Computed values

Within LDA, the (110) surface of AlYSi in I4_1md (5.7 Å film) is found to have a theoretical band gap of 0.0 eV.